InIrZrMg (F-43m), under uniaxial strain of -3% in the [110] direction
functional: r²SCAN
mean atomic volume: 17.8 Å³/atom